{"compound": "cubic Be5Ir", "space_group": "F-43m", "method": "r2SCAN", "reflectance (450 nm) [%]": 34, "reflectance (550 nm) [%]": 29, "reflectance (633 nm) [%]": 17, "reflectance (650 nm) [%]": 33}
{"compound": "tetragonal Ir5VSc2B2", "space_group": "P4/mbm", "method": "r2SCAN", "reflectance (450 nm) [%]": 51, "reflectance (550 nm) [%]": 54, "reflectance (633 nm) [%]": 54, "reflectance (650 nm) [%]": 53}